| Formula | Space group | Method | Drude plasma energy (mean over directions) [eV] | Resistivity times mean free path, ρλ (mean over directions) [10⁻¹⁶ Ω m²] | measured |
|---|---|---|---|---|---|
| 3C-Ag | - | DFT-LDA | 8.956 | 8.669 | plasma energy 9.2 eV (optical constants) |
| Pd | Fm-3m | r²SCAN | 7.277 | 4.475 | plasma energy 6.5 eV (crystalline, Drude fit) |